formula & symmetry & system & measured & method & remark & E$_{form}$ [eV atom⁻¹] \\
\hline
InGaSSe & R3m & sheet, 1 layer & - & r²SCAN+D4 & doubtful: it includes the strain energy of another functional's geometry & -0.62 \\
HfMoZrTi2N5 & Cm & - & - & r²SCAN+SOC & doubtful: it includes the strain energy of another functional's geometry & -1.59 \\
ZnAsS & #62 & - & - & SevenNet-0 (machine-learned potential) & - & -0.37 \\
ScGaBiAlO$_{6}$ & #146 & - & - & r2SCAN & - & -2.54 \\
SbBr$_{3}$ & #12 & - & SbBr3 (phase not stated): formation enthalpy -62.1 kcal/mol (298 K) & r²SCAN+D3(BJ) & doubtful: it includes the strain energy of another functional's geometry & -0.87 \\
In$_{2}$Al$_{2}$As$_{3}$Sb & #25 & - & - & LDA & - & -0.25 \\
AgTePS & Cc & - & - & r²SCAN+D3(BJ) & doubtful: it includes the strain energy of another functional's geometry & -0.04 \\
Al$_{5}$Sb$_{3}$PAs & #1 & - & - & MACE-MPA-0 (machine-learned potential) & - & -0.29 \\